DFT results

SnGeS2 (P4/mmm, No. 123)
functional: PBEsol
bulk modulus K: 65 GPa